Simulation summary

At the RPBE ΔSCF on r2SCAN+rVV10 geometries level, a surface Co atom (bonded to 9 Co, and to Ta of the adsorbate; 0.1 Å below the adsorbate-free surface's top heavy atom) beside intact adsorbed TaCl5 on pristine Co(0001) (coverage 1.19 per nm²) (remark: its lab check passed, but had no case like this; its calibration, in a metal, may not carry over; about the mean of a spin-split line) shows a Co 2p3/2 BE (vs. EF, one-point calibration to experiment) of 778.31 eV.